First-principles data

crystal & symmetry & system & method & remark & result \\
\hline
Ca₂SnO₂S₂ & C2/m, No. 12 & p-type conduction & HSE06+SOC & - & peak τ-scaled power factor σS²/τ at room temperature 18 ×10¹⁰ W/(m K² s); peak τ-scaled power factor σS²/τ at 600 K 45 ×10¹⁰ W/(m K² s); peak τ-scaled power factor σS²/τ at 900 K 61 ×10¹⁰ W/(m K² s) \\
Ba₃Te₂O₉ & P6₃/mmc, No. 194 & p-type conduction & HSE06+SOC & - & peak τ-scaled power factor σS²/τ at room temperature 13 ×10¹⁰ W/(m K² s); peak τ-scaled power factor σS²/τ at 600 K 18 ×10¹⁰ W/(m K² s); peak τ-scaled power factor σS²/τ at 900 K 21 ×10¹⁰ W/(m K² s) \\
n = 3 Ruddlesden-Popper Ca₄Ti₃O₁₀ & - & conduction electrons & HSE06 & - & peak τ-scaled power factor σS²/τ at room temperature 9.9 ×10¹⁰ W/(m K² s); peak τ-scaled power factor σS²/τ at 600 K 22 ×10¹⁰ W/(m K² s); peak τ-scaled power factor σS²/τ at 900 K 39 ×10¹⁰ W/(m K² s) \\
Mg₃PtO₂(BO₃)₂ & C2/m, No. 12 & p-type conduction & HSE06+SOC & - & peak τ-scaled power factor σS²/τ at room temperature 21 ×10¹⁰ W/(m K² s); peak τ-scaled power factor σS²/τ at 600 K 29 ×10¹⁰ W/(m K² s); peak τ-scaled power factor σS²/τ at 900 K 31 ×10¹⁰ W/(m K² s) \\
19H-SiC & P3m1 & electrons & r2SCAN+SOC & - & peak τ-scaled power factor σS²/τ at room temperature 6.3 ×10¹⁰ W/(m K² s); peak τ-scaled power factor σS²/τ at 600 K 18 ×10¹⁰ W/(m K² s) \\
Ba₂Ge & Pnma, No. 62 & conduction electrons & r2SCAN+SOC & The undoped crystal's own electrons and holes change the coefficient by 10 μV/K or more up to 10¹⁸ per cm³ at 300 K, up to 10¹⁹ at 600 K and up to 10²⁰ at 900 K, and the second set's often at heavier doping and lower temperature too. Those values hang on the gap, and on giving electrons and holes the same relaxation time. r2SCAN usually makes a gap too narrow. HSE06 gives these bands a gap of 0.33 eV & peak τ-scaled power factor σS²/τ at 600 K 9.9 ×10¹⁰ W/(m K² s); peak τ-scaled power factor σS²/τ at 900 K 20 ×10¹⁰ W/(m K² s) \\
6H-ZnS & P63mc & holes & r2SCAN+SOC & - & peak τ-scaled power factor σS²/τ at room temperature 9.1 ×10¹⁰ W/(m K² s) \\
monoclinic Sr₂CaWO₆ & - & p-type conduction & r2SCAN+SOC & The holes are so heavy that they may hop rather than move in bands, which the calculation assumes & peak τ-scaled power factor σS²/τ at room temperature 11 ×10¹⁰ W/(m K² s); peak τ-scaled power factor σS²/τ at 600 K 12 ×10¹⁰ W/(m K² s); peak τ-scaled power factor σS²/τ at 900 K 14 ×10¹⁰ W/(m K² s) \\
V₂O₅ & Pnma, No. 62 & p-type conduction & r2SCAN+SOC & - & peak τ-scaled power factor σS²/τ at room temperature 15 ×10¹⁰ W/(m K² s); peak τ-scaled power factor σS²/τ at 600 K 20 ×10¹⁰ W/(m K² s); peak τ-scaled power factor σS²/τ at 900 K 22 ×10¹⁰ W/(m K² s) \\
Cu2P7 & C2/m & electrons & r2SCAN+SOC & The undoped crystal's own electrons and holes change the coefficient by 10 μV/K or more up to 10¹⁹ per cm³ at 900 K, and the second set's often at heavier doping and lower temperature too. Those values hang on the gap, and on giving electrons and holes the same relaxation time. r2SCAN usually makes a gap too narrow & peak τ-scaled power factor σS²/τ at 900 K 33 ×10¹⁰ W/(m K² s) \\
Sr₃Ga₂O₆ & I4/mmm, No. 139 & p-type conduction & r2SCAN+SOC & - & maximum S²σ/τ at room temperature for abs(S) ≥ 100 μV/K 6.0 ×10¹⁰ W/(m K² s) \\
rhombohedral Sb₂Se₃ & - & conduction electrons & r2SCAN+SOC & The undoped crystal's own electrons and holes change the coefficient by 10 μV/K or more up to 10¹⁸ per cm³ at 300 K, up to 10¹⁹ at 600 K and up to 10¹⁹ at 900 K, and the second set's often at heavier doping and lower temperature too. Those values, of which some even have their sign reversed, hang on the gap, and on giving electrons and holes the same relaxation time. r2SCAN usually makes a gap too narrow. HSE06 gives these bands a gap of 0.19 eV & maximum S²σ/τ at room temperature for abs(S) ≥ 100 μV/K 1.5 ×10¹⁰ W/(m K² s); maximum S²σ/τ at 600 K for abs(S) ≥ 100 μV/K 10 ×10¹⁰ W/(m K² s) \\
C₄H₂KN₃O & P2₁/c, No. 14 & p-type conduction & r2SCAN+SOC & The holes are so heavy that they may hop rather than move in bands, which the calculation assumes & peak τ-scaled power factor σS²/τ at room temperature 2.9 ×10¹⁰ W/(m K² s); peak τ-scaled power factor σS²/τ at 600 K 1.8 ×10¹⁰ W/(m K² s); peak τ-scaled power factor σS²/τ at 900 K 1.3 ×10¹⁰ W/(m K² s) \\
Rb₂Au₃Tl & Pmma, No. 51 & p-type conduction & HSE06+SOC & - & peak τ-scaled power factor σS²/τ at room temperature 0.17 ×10¹⁰ W/(m K² s); peak τ-scaled power factor σS²/τ at 600 K 0.26 ×10¹⁰ W/(m K² s); peak τ-scaled power factor σS²/τ at 900 K 0.67 ×10¹⁰ W/(m K² s) \\
Bi₂Sb₂Te₃Se₃ & R3m, No. 160 & conduction electrons & r2SCAN+SOC & The undoped crystal's own electrons and holes change the coefficient by 10 μV/K or more up to 10¹⁹ per cm³ at 300 K, up to 10¹⁹ at 600 K and up to 10²⁰ at 900 K, and the second set's often at heavier doping and lower temperature too. Those values, of which some even have their sign reversed, hang on the gap, and on giving electrons and holes the same relaxation time. r2SCAN usually makes a gap too narrow. HSE06 gives these bands a gap of 0.06 eV & peak τ-scaled power factor σS²/τ at room temperature 3.3 ×10¹⁰ W/(m K² s); peak τ-scaled power factor σS²/τ at 600 K 11 ×10¹⁰ W/(m K² s); peak τ-scaled power factor σS²/τ at 900 K 22 ×10¹⁰ W/(m K² s) \\
Ag2Ta4O11 & R-3c & holes & HSE06+SOC & - & peak τ-scaled power factor σS²/τ at room temperature 13 ×10¹⁰ W/(m K² s); peak τ-scaled power factor σS²/τ at 600 K 17 ×10¹⁰ W/(m K² s); peak τ-scaled power factor σS²/τ at 900 K 18 ×10¹⁰ W/(m K² s) \\
CaSb₄Te₇ & P-3m1, No. 164 & conduction electrons & HSE06+SOC & - & maximum S²σ/τ at 600 K for abs(S) ≥ 100 μV/K 2.6 ×10¹⁰ W/(m K² s) \\
WMo3Se4S4 & P3m1 & electrons & HSE06+SOC & - & peak τ-scaled power factor σS²/τ at room temperature 4.2 ×10¹⁰ W/(m K² s); peak τ-scaled power factor σS²/τ at 600 K 10 ×10¹⁰ W/(m K² s); peak τ-scaled power factor σS²/τ at 900 K 18 ×10¹⁰ W/(m K² s) \\
Sr2BN2F & Pnma & electrons & r2SCAN+SOC & - & peak τ-scaled power factor σS²/τ at room temperature 5.6 ×10¹⁰ W/(m K² s); peak τ-scaled power factor σS²/τ at 600 K 17 ×10¹⁰ W/(m K² s); peak τ-scaled power factor σS²/τ at 900 K 30 ×10¹⁰ W/(m K² s) \\
Bi₂O(SO₄)₂ & P-1, No. 2 & p-type conduction & r2SCAN+SOC & The holes are so heavy that they may hop rather than move in bands, which the calculation assumes & peak τ-scaled power factor σS²/τ at room temperature 1.8 ×10¹⁰ W/(m K² s); peak τ-scaled power factor σS²/τ at 600 K 2.8 ×10¹⁰ W/(m K² s); peak τ-scaled power factor σS²/τ at 900 K 3.2 ×10¹⁰ W/(m K² s) \\
Ag2HgSnSe2S2 & Fmm2 & holes & HSE06+SOC & - & peak τ-scaled power factor σS²/τ at room temperature 16 ×10¹⁰ W/(m K² s); peak τ-scaled power factor σS²/τ at 600 K 42 ×10¹⁰ W/(m K² s); peak τ-scaled power factor σS²/τ at 900 K 66 ×10¹⁰ W/(m K² s) \\
Cd4ZnO5 & R3m & holes & HSE06+SOC & - & peak τ-scaled power factor σS²/τ at room temperature 7.8 ×10¹⁰ W/(m K² s); peak τ-scaled power factor σS²/τ at 600 K 25 ×10¹⁰ W/(m K² s); peak τ-scaled power factor σS²/τ at 900 K 45 ×10¹⁰ W/(m K² s) \\
Bi2Ge3Te6 & R3m & electrons & r2SCAN+SOC & The undoped crystal's own electrons and holes change the coefficient by 10 μV/K or more up to 10²⁰ per cm³ at 300 K, up to 10²⁰ at 600 K and up to 10²¹ at 900 K, and the second set's often at heavier doping and lower temperature too. Those values hang on the overlap, and on giving electrons and holes the same relaxation time. r2SCAN can close a real gap. HSE06 gives these bands no gap & peak τ-scaled power factor σS²/τ at 600 K 22 ×10¹⁰ W/(m K² s); peak τ-scaled power factor σS²/τ at 900 K 18 ×10¹⁰ W/(m K² s) \\
LuAlO₃ & Imma, No. 74 & p-type conduction & HSE06+SOC & - & peak τ-scaled power factor σS²/τ at room temperature 11 ×10¹⁰ W/(m K² s); peak τ-scaled power factor σS²/τ at 600 K 30 ×10¹⁰ W/(m K² s); peak τ-scaled power factor σS²/τ at 900 K 46 ×10¹⁰ W/(m K² s) \\